Relaxed structures from a DFT study of these cases:
- C on Si's site with added H near the interface of SiO2 on the polar faces of 4H-SiC
- C on Si's site near the interface of SiO2 on the polar faces of 4H-SiC

They can include metastable forms and reference structures, such as a clean host or a free molecule. Learned potentials proposed many of the starting structures, and made any amorphous part.

A periodic cell (C92H9O63Si119, charge +1), relaxed in r2SCAN:
283
Lattice="11.0972 0 0 -0.4268 11.089 0 -0.8096 0.6209 25.9901" pbc="T T T"
C 4.053 4.621 0.506
C 4.927 1.623 0.649
C 3.166 7.611 0.623
C 7.959 1.025 0.744
C 0.965 5.288 0.736
C 6.152 6.851 0.7
C 8.26 9.01 0.684
C 10.846 0.096 0.76
C 1.878 2.359 0.782
C 10.01 3.031 0.797
C 7.029 3.876 0.775
C 9.177 6.053 0.818
C 0.178 8.269 0.785
C 5.301 9.806 0.79
C 2.312 10.546 0.763
Si 3.622 2.885 1.231
Si 2.748 5.84 1.165
Si 6.592 2.162 1.343
Si 5.732 5.118 1.286
Si 7.847 7.309 1.349
Si 4.871 8.074 1.327
Si 1.889 8.799 1.326
Si 9.965 9.475 1.331
Si 7.034 10.306 1.271
Si 1.449 0.633 1.391
Si 0.599 3.565 1.386
Si 8.733 4.302 1.387
Si -0.235 6.575 1.438
Si 4.03 11.033 1.359
Si 9.632 1.343 1.504
C 2.746 5.832 3.126
C 6.595 2.138 3.234
C 3.615 2.885 3.168
C 5.724 5.102 3.193
C 7.868 7.309 3.243
C 4.865 8.066 3.217
C 1.892 8.782 3.225
C 9.972 9.489 3.199
C 7.041 10.297 3.204
C 4.033 11.027 3.247
C 1.455 0.622 3.303
C 0.617 3.6 3.271
C 8.732 4.34 3.264
C -0.236 6.57 3.302
C 9.607 1.359 3.354
Si 3.182 1.165 3.846
Si 5.313 3.378 3.835
Si 2.341 4.121 3.818
Si 7.436 5.583 3.85
Si 4.444 6.334 3.819
Si 1.491 7.054 3.848
Si 6.58 8.56 3.837
Si 0.555 9.944 3.827
Si 6.179 0.417 3.857
Si 0.215 1.889 3.92
Si 8.301 2.612 3.888
Si 10.437 4.841 3.887
Si 9.567 7.817 3.903
Si 3.59 9.301 3.857
Si 8.748 10.704 3.913
C 5.34 3.387 5.741
C 2.351 4.139 5.736
C 7.464 5.601 5.743
C 4.453 6.348 5.726
C 1.487 7.078 5.748
C 6.568 8.561 5.736
C 6.208 0.403 5.752
C 3.224 1.187 5.761
C 0.217 1.944 5.809
C 8.324 2.59 5.769
C 10.429 4.891 5.767
C 9.59 7.962 5.829
C 3.559 9.324 5.755
C 0.325 9.791 5.766
C 8.87 10.597 5.831
H 0.231 10.893 5.817
Si 9.608 1.34 6.401
Si 6.605 2.128 6.382
Si 3.649 2.942 6.398
Si 0.638 3.7 6.393
Si 8.733 4.349 6.375
Si 5.744 5.128 6.364
Si 2.766 5.858 6.388
Si -0.232 6.629 6.38
Si 7.863 7.35 6.371
Si 4.862 8.073 6.373
Si 1.868 8.79 6.409
C 9.955 9.453 6.385
Si 7.058 10.247 6.401
Si 4.068 11.017 6.402
Si 1.596 0.992 6.546
C 10.007 9.523 8.064
C 8.734 4.358 8.247
C 5.732 5.121 8.244
C -0.214 6.588 8.244
C 7.856 7.333 8.235
C 1.498 0.699 8.324
C 9.583 1.397 8.255
C 6.588 2.132 8.26
C 3.623 2.904 8.292
C 0.649 3.649 8.265
C 2.76 5.855 8.282
C 4.881 8.074 8.264
C 1.903 8.814 8.278
C 7.018 10.283 8.281
C 4.045 11.031 8.287
Si 6.996 3.865 8.844
Si 9.16 6.118 8.827
Si 7.877 0.92 8.918
Si 10.042 3.115 8.857
Si 4.042 4.63 8.931
Si 1.054 5.368 8.923
Si 6.162 6.841 8.894
Si 3.188 7.577 8.925
Si 0.18 8.317 8.857
Si 8.31 9.05 8.858
Si 5.317 9.788 8.927
Si 2.353 10.527 8.926
Si -0.676 11.247 8.852
Si 4.894 1.663 8.951
Si 1.923 2.453 8.968
C 10.055 3.101 10.712
C 6.985 3.857 10.691
C 9.161 6.124 10.671
C 7.88 0.931 10.82
C 1.91 2.426 10.848
C 4.04 4.622 10.831
C 1.052 5.357 10.824
C 6.165 6.841 10.786
C 3.191 7.58 10.823
C 0.183 8.315 10.756
C 8.312 9.056 10.763
C 5.314 9.792 10.825
C 2.334 10.535 10.8
C -0.664 11.264 10.755
C 4.883 1.661 10.872
Si 8.733 4.361 11.11
Si 1.471 0.679 11.404
Si 9.592 1.426 11.444
Si 5.775 5.104 11.402
Si -0.261 6.577 11.394
Si 7.886 7.311 11.383
Si 1.89 8.809 11.415
Si 10.014 9.549 11.391
Si 7.029 10.285 11.434
Si 6.61 2.173 11.461
Si 3.609 2.914 11.519
Si 0.6 3.638 11.473
Si 2.764 5.856 11.469
Si 4.902 8.07 11.473
Si 4.028 11.007 11.488
C 8.741 4.348 12.831
C 1.473 0.685 13.258
C 5.817 5.09 13.278
C -0.285 6.548 13.294
C 7.902 7.284 13.279
C 1.873 8.805 13.287
C 10.016 9.569 13.257
C 7.024 10.286 13.322
C 9.589 1.457 13.421
C 6.623 2.184 13.389
C 0.565 3.637 13.416
C 2.783 5.869 13.37
C 4.918 8.063 13.41
C 4.02 10.987 13.402
C 3.585 2.93 13.472
Si 7.638 5.449 13.806
Si 9.595 7.828 13.85
Si 8.36 2.887 13.888
Si 10.196 4.806 13.86
Si 4.555 6.308 13.937
Si 1.418 7.084 13.903
Si 0.615 10.054 13.887
Si 8.73 10.785 13.931
Si 6.171 0.433 13.97
Si 3.162 1.153 13.966
Si 0.226 1.882 13.996
Si 5.352 3.421 13.977
Si 6.663 8.536 13.967
Si 3.552 9.222 14.038
Si 2.246 4.205 14.057
C 8.723 4.42 15.156
H 1.25 7.161 15.349
O 9.539 7.961 15.479
O 0.664 10.221 15.531
O 6.057 0.436 15.583
O 2.952 1.03 15.594
O 5.515 3.634 15.605
O 4.793 6.171 15.563
O 6.989 8.574 15.598
O 3.315 8.944 15.65
O 8.735 10.53 15.562
O 0.427 1.667 15.653
O 1.985 4.486 15.669
Si 8.487 9.02 16.139
Si 1.525 0.551 16.229
H 8.703 4.461 16.242
Si 5.184 4.921 16.536
Si 6.217 0.751 17.149
H 10.396 1.767 17.109
Si 2.392 5.136 17.111
O 2.434 6.752 17.095
Si 3.07 8.249 17.117
O 7.442 1.789 17.312
O 3.874 4.571 17.414
O 4.877 1.459 17.744
O 6.272 5.291 17.664
O 8.754 8.966 17.704
O 4.534 8.185 17.783
O 1.215 11.51 17.827
O 6.076 10.408 17.864
O 10.005 1.527 17.96
O 2.078 9.111 18.062
O 1.494 4.583 18.337
Si 8.596 2.157 18.386
O 8.719 3.779 18.514
Si 5.573 9.069 18.636
O 8.948 6.486 18.696
Si 8.386 7.99 18.939
Si 1.468 10.33 18.941
O 6.774 8.066 19.039
Si 4.552 2.218 19.145
O 2.988 2.601 19.281
Si 5.881 5.043 19.262
O 5.486 3.487 19.411
Si 8.7 5.081 19.482
O 0.054 10.023 19.65
Si 1.876 3.7 19.659
H 4.828 5.937 19.736
O 8.144 1.457 19.777
O 4.847 9.554 19.981
O 7.228 5.234 20.141
O 0.522 2.993 20.201
O 2.498 10.672 20.166
O 4.967 1.163 20.29
O 9.038 8.592 20.276
O 9.8 4.871 20.642
Si 4.05 10.766 20.666
Si 10.081 9.698 20.815
O 2.427 4.649 20.885
Si 8.657 1.171 21.276
Si -0.525 3.602 21.294
O 9.242 10.991 21.313
O 9.509 2.479 21.732
O 1.045 6.701 21.755
O -0.242 9.03 22.077
O 7.341 0.932 22.215
Si 1.64 5.248 22.176
O 4.502 10.67 22.222
O 0.398 4.221 22.501
Si 0.185 7.641 22.753
Si 5.611 11.518 23.06
O 9.96 6.795 23.21
O 2.519 5.512 23.515
O 5.218 1.562 23.845
O 1.132 7.919 24.048
O 8.823 4.456 24.119
O 4.097 3.692 24.226
O 9.771 2.03 24.32
O 5.075 5.975 24.319
O 3.932 8.17 24.268
O 6.674 8.229 24.271
O 2.393 10.112 24.346
O 8.699 10.371 24.334
O 6.145 10.637 24.297
O -0.005 11.22 24.337
O 2.609 1.579 24.376
Si 9.585 5.875 24.475
Si 3.668 5.168 24.603
Si 4.067 2.196 24.749
Si 5.317 7.501 24.815
Si 2.437 8.551 24.758
Si 7.302 9.659 24.819
Si 1.494 11.31 24.904
Si 9.628 11.619 24.878
Si 8.799 3.111 25.052
O 7.454 2.118 25.339
O -0.102 5.655 25.298
O 8.547 6.764 25.362
H 0.981 2.974 25.677
H 6.251 4.487 25.67
H -0.638 8.822 25.68
H 4.467 10.444 25.686

A periodic cell (C92H9O63Si119, charge +1), relaxed in r2SCAN:
283
Lattice="11.0972 0 0 -0.4268 11.089 0 -0.8096 0.6209 25.9901" pbc="T T T"
C 4.079 4.644 0.499
C 4.951 1.64 0.64
C 3.194 7.626 0.608
C 1.905 2.401 0.742
C 0.984 5.312 0.75
C 6.184 6.867 0.699
C 8.301 9.03 0.708
C 2.341 10.567 0.742
C 10.873 0.115 0.763
C 7.981 1.037 0.751
C 10.029 3.042 0.811
C 7.053 3.891 0.777
C 9.201 6.069 0.832
C 0.203 8.29 0.804
C 5.33 9.819 0.787
Si 3.647 2.91 1.219
Si 2.771 5.86 1.162
Si 1.486 0.679 1.349
Si 6.613 2.176 1.342
Si 5.757 5.135 1.284
Si 4.898 8.085 1.318
Si 1.925 8.819 1.315
Si 7.06 10.319 1.28
Si 4.056 11.048 1.348
Si 0.621 3.584 1.387
Si 8.754 4.315 1.397
Si 7.875 7.327 1.359
Si 10.011 9.505 1.37
Si 9.651 1.349 1.514
Si -0.217 6.6 1.459
C 2.759 5.851 3.124
C 1.504 0.699 3.226
C 6.614 2.151 3.234
C 3.642 2.915 3.152
C 5.748 5.119 3.191
C 4.896 8.068 3.206
C 1.944 8.805 3.199
C 7.065 10.301 3.216
C 4.062 11.041 3.232
C 0.627 3.618 3.27
C 8.749 4.352 3.273
C -0.226 6.601 3.332
C 7.899 7.331 3.257
C 10.054 9.535 3.267
C 9.617 1.357 3.371
Si 3.218 1.197 3.835
Si 5.331 3.394 3.833
Si 2.354 4.133 3.815
Si 4.458 6.342 3.815
Si 1.511 7.088 3.847
Si 6.595 8.563 3.837
Si 3.636 9.309 3.846
Si 0.696 10.054 3.822
Si 6.197 0.429 3.852
Si 0.231 1.897 3.916
Si 8.316 2.62 3.894
Si 10.452 4.858 3.898
Si 7.456 5.597 3.851
Si 9.587 7.865 3.925
Si 8.765 10.697 3.932
C 6.205 0.415 5.748
C 3.24 1.206 5.742
C 5.339 3.389 5.738
C 2.346 4.13 5.73
C 7.462 5.593 5.747
C 4.45 6.339 5.724
C 1.492 7.099 5.746
C 6.575 8.547 5.742
C 3.655 9.305 5.745
C 0.86 10.111 5.677
C 0.214 1.895 5.793
C 8.326 2.588 5.775
C 10.436 4.897 5.776
C 9.558 8.017 5.888
C 8.816 10.557 5.891
H -0.13 9.837 6.032
Si 1.55 0.716 6.385
Si 9.613 1.344 6.412
Si 6.601 2.137 6.381
Si 3.635 2.913 6.383
Si 0.637 3.647 6.381
Si 8.74 4.345 6.379
Si 5.731 5.114 6.364
Si 2.755 5.846 6.381
Si -0.219 6.637 6.401
Si 7.813 7.321 6.394
Si 4.879 8.054 6.373
Si 1.973 8.807 6.373
Si 6.975 10.239 6.423
Si 4.058 11.029 6.383
C 9.53 9.388 6.578
C 9.912 9.504 8.06
C 8.716 4.349 8.25
C 5.709 5.105 8.245
C 1.464 0.662 8.267
C 9.555 1.392 8.261
C 6.568 2.123 8.259
C 3.601 2.884 8.281
C 0.63 3.627 8.255
C 2.742 5.84 8.277
C -0.232 6.569 8.252
C 7.824 7.314 8.251
C 4.863 8.059 8.268
C 1.884 8.803 8.257
C 6.978 10.273 8.295
C 4.019 11.021 8.278
Si 6.975 3.853 8.845
Si 9.14 6.1 8.835
Si 0.16 8.293 8.838
Si -0.697 11.256 8.843
Si 7.85 0.917 8.924
Si 4.867 1.651 8.943
Si 1.893 2.399 8.923
Si 10.027 3.107 8.857
Si 4.015 4.604 8.924
Si 1.042 5.339 8.917
Si 6.127 6.816 8.908
Si 3.162 7.561 8.92
Si 8.219 9.021 8.908
Si 5.271 9.779 8.934
Si 2.314 10.523 8.908
C 10.034 3.089 10.712
C 6.964 3.844 10.692
C 9.139 6.111 10.675
C 0.158 8.307 10.739
C -0.69 11.249 10.747
C 7.857 0.918 10.824
C 1.887 2.405 10.823
C 4.017 4.606 10.827
C 1.032 5.341 10.819
C 6.14 6.824 10.794
C 3.167 7.565 10.819
C 8.279 9.04 10.784
C 5.287 9.778 10.829
C 2.311 10.522 10.791
C 4.861 1.647 10.867
Si 8.712 4.346 11.111
Si 1.45 0.666 11.394
Si 9.57 1.414 11.442
Si 5.749 5.086 11.404
Si -0.28 6.563 11.388
Si 7.859 7.288 11.397
Si 1.869 8.8 11.405
Si 9.994 9.539 11.389
Si 6.996 10.278 11.445
Si 6.585 2.16 11.461
Si 3.58 2.897 11.506
Si 0.585 3.618 11.464
Si 2.744 5.841 11.464
Si 4.875 8.056 11.477
Si 4.001 10.996 11.485
C 8.719 4.335 12.832
C 1.452 0.672 13.251
C 5.795 5.075 13.279
C -0.304 6.537 13.289
C 7.88 7.268 13.287
C 1.851 8.793 13.28
C 9.995 9.555 13.253
C 7.001 10.274 13.327
C 9.569 1.444 13.419
C 6.601 2.171 13.389
C 0.547 3.623 13.411
C 2.763 5.856 13.366
C 4.897 8.05 13.412
C 3.998 10.975 13.401
C 3.562 2.916 13.464
Si 7.617 5.433 13.81
Si 9.577 7.814 13.849
Si 8.339 2.873 13.888
Si 10.178 4.792 13.856
Si 4.534 6.294 13.937
Si 1.399 7.072 13.899
Si 0.596 10.042 13.883
Si 8.71 10.773 13.93
Si 6.148 0.423 13.973
Si 3.14 1.142 13.96
Si 0.207 1.868 13.992
Si 5.328 3.406 13.975
Si 6.641 8.523 13.973
Si 3.531 9.211 14.035
Si 2.227 4.192 14.054
C 8.706 4.405 15.157
H 1.232 7.15 15.345
O 9.523 7.95 15.478
O 0.648 10.209 15.527
O 6.043 0.427 15.586
O 2.934 1.019 15.589
O 0.411 1.655 15.649
O 5.494 3.619 15.603
O 4.777 6.159 15.562
O 6.974 8.563 15.602
O 3.297 8.933 15.647
O 8.72 10.518 15.56
O 1.972 4.476 15.668
Si 8.473 9.009 16.14
Si 1.511 0.539 16.227
H 8.689 4.445 16.243
Si 5.17 4.909 16.534
H 10.386 1.761 17.098
Si 2.38 5.127 17.109
O 2.425 6.744 17.094
Si 3.064 8.24 17.116
Si 6.208 0.744 17.152
O 7.434 1.783 17.315
O 3.862 4.562 17.415
O 4.868 1.449 17.747
O 6.264 5.278 17.657
O 8.746 8.96 17.704
O 4.532 8.177 17.776
O 1.21 11.5 17.825
O 6.071 10.401 17.867
O 10 1.524 17.952
O 2.08 9.104 18.066
O 1.485 4.574 18.337
Si 8.593 2.155 18.384
O 8.718 3.777 18.51
Si 5.568 9.06 18.636
O 8.946 6.483 18.699
Si 8.382 7.987 18.943
Si 1.47 10.325 18.943
O 6.769 8.059 19.042
Si 4.547 2.21 19.148
O 2.984 2.594 19.284
Si 5.877 5.035 19.258
O 5.482 3.479 19.41
Si 8.699 5.076 19.482
O 0.055 10.014 19.646
Si 1.874 3.695 19.66
H 4.826 5.93 19.73
O 8.149 1.46 19.779
O 4.839 9.544 19.981
O 7.224 5.227 20.136
O 0.521 2.99 20.207
O 2.498 10.669 20.17
O 4.968 1.157 20.293
O 9.036 8.592 20.277
O 9.798 4.868 20.643
Si 4.053 10.76 20.672
Si 10.084 9.695 20.814
O 2.43 4.648 20.881
Si 8.666 1.171 21.276
Si -0.522 3.604 21.3
O 9.253 10.993 21.309
O 9.514 2.48 21.74
O 1.054 6.703 21.753
O -0.235 9.032 22.075
O 7.353 0.926 22.214
Si 1.65 5.25 22.174
O 4.52 10.664 22.225
O 0.404 4.227 22.502
Si 0.201 7.647 22.753
Si 5.628 11.515 23.064
O 9.976 6.806 23.219
O 2.539 5.514 23.508
O 5.238 1.567 23.838
O 1.16 7.928 24.039
O 8.841 4.472 24.136
O 4.133 3.709 24.223
O 9.791 2.047 24.328
O 5.1 5.995 24.311
O 3.965 8.191 24.263
O 6.708 8.247 24.282
O 2.414 10.125 24.325
O 8.725 10.385 24.338
O 6.17 10.649 24.309
O 0.017 11.24 24.331
O 2.635 1.597 24.36
Si 9.6 5.892 24.487
Si 3.695 5.185 24.595
Si 4.092 2.212 24.742
Si 2.465 8.566 24.746
Si 5.347 7.518 24.814
Si 7.334 9.676 24.834
Si 1.521 11.326 24.887
Si 9.651 11.634 24.882
Si 8.817 3.123 25.063
O 7.474 2.128 25.345
O -0.088 5.685 25.311
O 8.563 6.781 25.376
H 1.01 3.055 25.637
H 6.278 4.501 25.672
H -0.64 8.847 25.699
H 4.505 10.455 25.684

A periodic cell (C92H9O63Si119, charge +2, net moment 1 μB), relaxed in r2SCAN:
283
Lattice="11.0972 0 0 -0.4268 11.089 0 -0.8096 0.6209 25.9901" pbc="T T T"
C 4.077 4.644 0.496
C 4.95 1.64 0.638
C 3.195 7.627 0.604
C 7.982 1.038 0.742
C 1.904 2.403 0.738
C 0.979 5.307 0.736
C 6.187 6.866 0.696
C 8.303 9.031 0.705
C 2.341 10.568 0.738
C 10.874 0.115 0.758
C 10.027 3.039 0.805
C 7.05 3.889 0.772
C 9.205 6.063 0.816
C 0.206 8.29 0.799
C 5.33 9.819 0.783
Si 3.645 2.912 1.217
Si 2.772 5.866 1.161
Si 1.485 0.681 1.346
Si 6.607 2.176 1.34
Si 5.754 5.136 1.282
Si 4.897 8.088 1.316
Si 1.928 8.824 1.312
Si 7.057 10.321 1.276
Si 4.054 11.05 1.345
Si 0.616 3.581 1.387
Si 8.75 4.311 1.394
Si 7.873 7.336 1.36
Si 10.01 9.508 1.369
Si 9.65 1.349 1.513
Si -0.216 6.61 1.461
C 3.642 2.915 3.15
C 2.757 5.851 3.12
C 1.504 0.7 3.223
C 6.614 2.15 3.231
C 5.747 5.119 3.189
C 4.897 8.068 3.203
C 1.944 8.806 3.196
C 7.066 10.301 3.212
C 4.062 11.041 3.23
C 0.626 3.619 3.267
C 8.749 4.352 3.268
C -0.227 6.601 3.328
C 7.902 7.33 3.254
C 10.055 9.535 3.265
C 9.617 1.356 3.369
Si 3.218 1.198 3.834
Si 5.329 3.394 3.832
Si 2.353 4.133 3.813
Si 4.457 6.343 3.814
Si 1.513 7.09 3.846
Si 6.593 8.565 3.836
Si 3.636 9.31 3.845
Si 0.697 10.056 3.821
Si 6.196 0.429 3.851
Si 0.231 1.897 3.915
Si 8.315 2.62 3.892
Si 10.451 4.858 3.896
Si 7.455 5.596 3.85
Si 9.587 7.868 3.926
Si 8.765 10.698 3.932
C 6.205 0.415 5.747
C 3.239 1.205 5.74
C 5.339 3.389 5.736
C 2.345 4.13 5.728
C 7.462 5.594 5.745
C 4.45 6.339 5.722
C 1.492 7.099 5.744
C 6.575 8.547 5.739
C 3.655 9.305 5.743
C 0.86 10.111 5.676
C 0.214 1.895 5.792
C 8.325 2.588 5.773
C 10.435 4.897 5.774
C 9.559 8.018 5.886
C 8.816 10.557 5.89
H -0.13 9.834 6.029
Si 1.55 0.716 6.384
Si 9.612 1.345 6.412
Si 6.601 2.137 6.38
Si 3.635 2.913 6.382
Si 0.637 3.648 6.38
Si 8.74 4.345 6.378
Si 5.731 5.114 6.362
Si 2.755 5.846 6.38
Si -0.219 6.637 6.4
Si 7.814 7.321 6.393
Si 4.879 8.053 6.372
Si 1.973 8.808 6.372
Si 6.975 10.24 6.422
Si 4.058 11.029 6.383
C 9.532 9.389 6.577
C 9.912 9.504 8.059
C 8.716 4.349 8.249
C 5.709 5.105 8.243
C 7.825 7.314 8.25
C 1.464 0.662 8.267
C 9.555 1.392 8.261
C 6.568 2.123 8.258
C 3.6 2.884 8.28
C 0.63 3.627 8.256
C 2.743 5.84 8.275
C -0.231 6.569 8.251
C 4.864 8.059 8.266
C 1.884 8.803 8.256
C 6.978 10.273 8.294
C 4.019 11.021 8.277
Si 6.975 3.852 8.844
Si 9.141 6.1 8.834
Si 0.162 8.292 8.838
Si -0.696 11.255 8.843
Si 7.85 0.915 8.924
Si 4.867 1.65 8.943
Si 1.894 2.398 8.923
Si 10.027 3.107 8.857
Si 4.016 4.603 8.923
Si 1.043 5.34 8.918
Si 6.128 6.816 8.907
Si 3.163 7.561 8.92
Si 8.22 9.021 8.908
Si 5.272 9.778 8.934
Si 2.315 10.522 8.908
C 10.035 3.087 10.715
C 6.964 3.844 10.691
C 9.139 6.112 10.675
C 0.158 8.307 10.739
C -0.69 11.249 10.746
C 7.857 0.917 10.824
C 1.887 2.405 10.823
C 4.017 4.606 10.826
C 1.032 5.341 10.819
C 6.141 6.825 10.793
C 3.168 7.565 10.819
C 8.279 9.04 10.784
C 5.286 9.778 10.829
C 2.311 10.522 10.79
C 4.861 1.647 10.867
Si 8.707 4.351 11.112
Si 1.449 0.668 11.396
Si 9.568 1.414 11.448
Si 5.747 5.088 11.406
Si -0.281 6.565 11.391
Si 7.857 7.29 11.398
Si 1.868 8.802 11.408
Si 9.992 9.54 11.392
Si 6.995 10.279 11.448
Si 6.584 2.161 11.465
Si 3.58 2.899 11.511
Si 0.585 3.621 11.469
Si 2.743 5.843 11.468
Si 4.874 8.057 11.48
Si 3.999 10.997 11.489
C 8.727 4.327 12.833
C 1.454 0.67 13.251
C 5.801 5.072 13.278
C -0.302 6.535 13.29
C 7.884 7.264 13.286
C 1.853 8.791 13.281
C 9.998 9.553 13.254
C 7.003 10.271 13.328
C 9.571 1.441 13.42
C 6.603 2.169 13.39
C 0.55 3.621 13.411
C 2.766 5.855 13.367
C 4.9 8.048 13.411
C 3.999 10.973 13.402
C 3.565 2.915 13.465
Si 7.618 5.432 13.816
Si 8.339 2.872 13.895
Si 10.18 4.792 13.862
Si 4.536 6.294 13.943
Si 1.399 7.072 13.906
Si 9.577 7.814 13.856
Si 0.596 10.043 13.889
Si 8.71 10.771 13.937
Si 6.148 0.422 13.981
Si 3.14 1.142 13.966
Si 0.209 1.868 13.999
Si 5.329 3.407 13.982
Si 6.642 8.522 13.979
Si 3.531 9.21 14.043
Si 2.227 4.193 14.063
C 8.705 4.406 15.158
H 1.231 7.149 15.351
O 9.524 7.949 15.481
O 0.648 10.211 15.529
O 6.042 0.426 15.59
O 2.935 1.018 15.591
O 5.498 3.621 15.606
O 4.783 6.157 15.563
O 6.976 8.561 15.603
O 3.296 8.929 15.648
O 8.721 10.516 15.563
O 0.415 1.656 15.65
O 1.966 4.478 15.67
Si 8.473 9.008 16.149
Si 1.512 0.539 16.235
H 8.685 4.449 16.244
Si 5.171 4.908 16.543
H 10.394 1.777 17.11
Si 2.377 5.127 17.116
O 2.423 6.743 17.092
Si 3.065 8.238 17.124
Si 6.211 0.743 17.159
O 7.439 1.78 17.312
O 3.858 4.558 17.412
O 4.872 1.452 17.749
O 6.262 5.278 17.664
O 8.746 8.959 17.711
O 4.535 8.174 17.774
O 1.212 11.501 17.829
O 6.071 10.398 17.868
O 10.003 1.526 17.957
O 2.081 9.107 18.068
O 1.482 4.572 18.341
Si 8.593 2.156 18.386
O 8.714 3.778 18.509
Si 5.566 9.058 18.639
O 8.945 6.484 18.701
Si 1.468 10.323 18.948
Si 8.381 7.986 18.95
O 6.768 8.058 19.046
Si 4.547 2.21 19.152
O 2.983 2.591 19.283
Si 5.877 5.036 19.267
O 5.479 3.48 19.417
Si 8.698 5.077 19.484
O 0.049 10.013 19.641
Si 1.873 3.69 19.663
H 4.824 5.931 19.736
O 8.147 1.457 19.778
O 4.832 9.541 19.98
O 7.225 5.228 20.142
O 0.52 2.986 20.212
O 2.492 10.668 20.177
O 4.965 1.154 20.295
O 9.032 8.593 20.285
O 9.798 4.869 20.643
Si 4.048 10.757 20.672
Si 10.082 9.699 20.814
O 2.43 4.643 20.884
Si 8.665 1.172 21.275
Si -0.525 3.603 21.3
O 9.254 10.996 21.314
O 9.508 2.483 21.742
O 1.057 6.704 21.751
O -0.231 9.038 22.074
O 7.353 0.924 22.216
Si 1.647 5.249 22.171
O 4.516 10.66 22.227
O 0.399 4.231 22.506
Si 0.204 7.651 22.744
Si 5.626 11.511 23.059
O 9.976 6.811 23.211
O 2.533 5.513 23.51
O 5.241 1.56 23.844
O 1.159 7.93 24.037
O 8.835 4.473 24.134
O 4.139 3.709 24.223
O 9.788 2.045 24.326
O 5.102 5.994 24.311
O 3.97 8.193 24.261
O 6.719 8.237 24.285
O 2.419 10.127 24.323
O 8.728 10.381 24.337
O 6.168 10.641 24.306
O 0.018 11.239 24.328
O 2.632 1.602 24.358
Si 9.599 5.892 24.469
Si 3.694 5.184 24.587
Si 4.092 2.211 24.735
Si 2.467 8.567 24.736
Si 5.349 7.517 24.806
Si 7.335 9.675 24.826
Si 1.522 11.328 24.879
Si 9.652 11.632 24.874
Si 8.815 3.121 25.055
O 7.47 2.126 25.343
O -0.094 5.702 25.311
O 8.575 6.784 25.379
H 1.009 3.057 25.633
H 6.274 4.498 25.667
H -0.637 8.845 25.695
H 4.505 10.456 25.679
